Computed values

elementary step Al(CH<sub>3</sub>)Cl* + * → Al(CH<sub>3</sub>)* + Cl* on Al<sub>3</sub>Ta(110) with Al termination by RPBE//rev-vdW-DF2 (remark: the top lies below the separated reactants or products) => energy barrier for the surface reaction from the adsorbed initial state 0.33 eV